Simulation summary

Ni3Si (space group Pm-3m), interstitial P, another low site, P next to 8 Ni and 2 Si, host Ni displaced off the lattice sites, 1.01 Å from the nearest ideal Ni site; r²SCAN; nearest P–Ni separation: 1.97 Å; nearest P–Si separation: 2.29 Å